Calculated properties

When heavily bromine-doped SnO₂ (P42/mnm) with 1.04% oxygen-site substitution (5.7×10²⁰ cm⁻³) (periodic array of neutral dopants, at the undoped r2SCAN lattice, a competing form, site symmetry m) is calculated with DFT (r2SCAN) (remark: not checked against measurements), the energy relative to the preferred form with site symmetry mm2 is -0.02 eV, the avg. NN bond length at the Br atom is 2.463 angstrom, the shortest Br nearest-neighbor distance is 2.415 angstrom, the longest first-neighbour distance around the bromine atom is 2.487 angstrom and the shift of Br away from its nominal lattice site is 0.40 angstrom. We ran r2SCAN+rVV10 on 2H-MoTe₂:Hf (P63/mmc, [Hf] = 5.4×10²⁰ cm⁻³, 4.17% of Mo sites) (bulk layered crystal, periodic array of neutral dopants, at the undoped r2SCAN+rVV10 lattice, a competing form, site symmetry -6m2) (remark: not checked against measurements) and found that its energy relative to the preferred form with site symmetry mm2 is 0.06 eV, its avg. NN bond length at the Hf atom is 2.821 angstrom, its shift of Hf away from its nominal lattice site is 0.00 angstrom and its magnetic moment per impurity atom is 1.96 μ_B.